LAK ΔSCF on r2SCAN geometries gives an In atom (with a share of the trapped electrons; neighbours O at 2.06, 2.15 and 2.63 Å; nearest metal In at 2.83 Å; 3.51 Å from the defect) at an O vacancy holding one H (charge -1; as H on metal; the missing O was bonded to 2 In, 1 Ga and 1 Zn; nearest metals Ga at 1.8 Å, Zn at 1.9 Å, In at 2.3 Å, In at 3.5 Å and In at 3.6 Å) in melt-quenched amorphous InGaZnO4 (quench rate 270 K/ps) (remark: not checked against measurements; a learned potential made the glass; metals trap two of the electrons, and in HSE06 such forms are almost never as stable as charge +1; includes a lasting rearrangement of the glass; without the cell's charged background, about 0.2 eV higher per unit of positive charge) a XPS chemical shift ΔEb of the In 3d level relative to its mean in the defect-free film of 0.04 eV.